Computed values

PBE gives TiMo₄(110) surface (space group #87) (15.0 Å thick film) a specific surface energy of 3.1 J/m².
HSE06@PBE predicts that the (110) surface of Li2O (space group Fm-3m) (13.1 Å film) has an ionization potential (IP) of 6.2 eV.
LDA gives AlCu(112̄0) surface (space group #187) (5.5 Å thick film) a work function φ of 4.3 eV.
revPBE predicts that Zn at a substitutional site in hcp Li (space group #194) (1 of 36 replaced) has a DOS near E_F (about ±0.4 eV) of 0.440 states/eV per atom.
RPBE predicts that the (111) surface of Mg2Si (space group Fm-3m) (7.3 Å film) has a computed energy gap of 0.8 eV. In experiments on bulk Mg2Si (cubic, Fm-3m), the band gap is 0.77 eV.
GLLB-SC gives ZrSSe (space group #12) a directionally averaged hole effective mass (harmonic mean) of 0.768 m0.
r2SCAN+rVV10 predicts that Ge2Bi2Se5 (space group P-3m1) has a heat of formation of -0.3 eV per atom.
RPBE gives MgMnGe(100) surface (space group #129) (9.7 Å thick film) a DOS near E_F (about ±0.2 eV) of 0.791 states/eV per atom, a spin polarisation in the vicinity of the Fermi level of -15.01 % and a max. atomic spin moment m_s of 3.095 μ_B.